Calculated properties

1. bare rutile TiO2(110), ordered monolayer of the carboxylic acid C12H24O3 (R-COOH → RCOO* + H*, R = 11-hydroxyundecyl, H* on a surface anion), 5.23 molecules per nm², 2 per cell: rev-vdW-DF2 (remark: sensitive to the slab's thickness; not every molecule is bonded to the surface; protons moved, so the layer isn't quite the equation's product) N_gauche in the tails 0 per cell, avg. no. of bonds to substrate 1 per molecule, mean d(O_mol–Ti_surf) 2.06 angstrom
2. bare tetragonal SrTiO3(001), TiO2-ended, ordered monolayer of the amine C10H6F17N (R-NH2 → RNH2*, R = 1H,1H,2H,2H-perfluorodecyl), Γ = 3.3 molecules nm⁻², 1/cell: rev-vdW-DF2 N_gauche in the tails 0 per cell, avg. no. of bonds to substrate 1 per molecule, N(molecule)–Ti(surface) bond length 2.25 angstrom
3. bare RuAl(110), ordered monolayer of the sulfonic acid C10H5F17O3S (R-SO3H → RSO3* + ½ H2, R = 1H,1H,2H,2H-perfluorodecyl), 2.28 molecules per nm², 2 per cell: rev-vdW-DF2 (remark: r2SCAN+rVV10's magnetism here may be an artefact) N_gauche in the tails 0 per cell, avg. no. of bonds to substrate 3 per molecule, mean d(O_mol–Al_surf) 2.00 angstrom, mean d(O_mol–Ru_surf) 2.30 angstrom